Computed values

rev-vdW-DF2//r2SCAN+rVV10 gives OH-terminated β-Ga<sub>2</sub>O<sub>3</sub>(010) (5.8 terminal and 5.8 bridging groups per nm²) after exchange of 2.9 OH groups per nm² for chlorine (1.37 nm² cell) a surface-modification-induced change in vacuum level relative to the electrostatic potential at the slab center of 0.90 eV. harmonic transition-state theory on rev-vdW-DF2 predicts that the reaction Ir(C2H5)F5* → IrF5* + C2H5* on Ir(111) (remark: this method missed its lab check on barriers; only an estimate, as no saddle converged) has a log10(k<sub>f</sub>/s⁻¹) at 200 °C of -2.2, a log10(k<sub>f</sub>/s⁻¹) at 300 °C of 0.4, a log10(k<sub>f</sub>/s⁻¹) at 400 °C of 2.2 and a log10 of the reverse rate coefficient in s⁻¹ per surface site at 300 °C, for unit coverages of the reacting species of -2.8. r2SCAN+rVV10 gives the reaction Li(Me2amd)* → Li vacancy + Li(Me2amd)(g) (Me2amd = N,N'-dimethylacetamidinate) at a top Li atom (originally bonded to 5 F) on LiF(100) (1.18 nm² cell) (remark: not checked against measurements) an energy to desorb the etch product of 2.40 eV. RPBE//rev-vdW-DF2 predicts that Ta(HCl)(NH2)Cl3 adsorbed on N-terminated ε-TaN(10-11) (remark: the same calculation in rev-vdW-DF2 missed its lab check) has an energy of formation from Ta(s), HCl(g), NH<sub>3</sub>(g) and H<sub>2</sub>(g) of -5.22 eV. r2SCAN on HSE06 geometries gives an O interstitial complexed with an O interstitial in monoclinic hafnium oxide in P2<sub>1</sub>/c, no. 14 (charge -1, spin 1/2, about C1 symmetry) (remark: this charge is never the stable one) a total spin-up minus spin-down population of the Hf atoms of -0.04 electrons and a total spin-up minus spin-down population of the O atoms of 1.04 electrons. r2SCAN meta-GGA gives an O vacancy with added F near the interface of orthorhombic Hf0.5Zr0.5O2(100) on amorphous SiO2 (0.3 Å into the orthorhombic Hf0.5Zr0.5O2 from interface 1) (remark: one site in one model; shallow levels aren't counted) a stable charge across the gap of orthorhombic Hf0.5Zr0.5O2 of 1 e. PBEsol ΔSCF on r2SCAN+rVV10 geometries gives a surface Si atom (bonded to O and 3 N; 3.4 Å below the surface's top heavy atom; one of 3 alike) of amorphous Si2N2O with 1.7 NH2, 3.4 OH and 3.4 NH per nm² (remark: its lab check passed, but had no case like this; one small patch, and a learned potential made the glass; the surface is metastable, as it has a lower form) a Si 2p3/2 binding energy (referenced to the vacuum level, calibrated to one measured line) of 106.36 eV and a XPS chemical shift of Si 2p3/2 from the substrate component of -0.10 eV. r2SCAN meta-GGA gives an O atom (neighbours Ga at 1.88 Å (which has 4 O), Ga at 1.91 Å (4 O), Ga at 1.92 Å (4 O); 2.91 Å from the defect) at an O vacancy (charge +1; the missing O was bonded to 1 Ga and 2 Zn; nearest metals Ga at 1.6 Å, Zn at 1.6 Å, Zn at 2.5 Å, Ga at 3.3 Å and Ga at 3.3 Å) in amorphous Ga-Zn oxide (Ga:Zn = 1:1) (remark: not checked against measurements; a learned potential made the glass; this form is never the stable one in HSE06) a ¹⁷O a<sub>iso</sub> of -92.0 MHz, a ¹⁷O hyperfine tensor eigenvalue closest to zero of -79.0 MHz, a ¹⁷O hyperfine coupling A<sub>yy</sub> (intermediate-magnitude principal value) of -79.0 MHz and a ¹⁷O HFC tensor principal value of greatest magnitude of -117 MHz.